Computed values

At the HSEsol level, ScInW₂N₆ (space group Pm) (biaxial ε_∥ = -1%, (100) plane) shows a theoretical band gap E_g of 2.4 eV.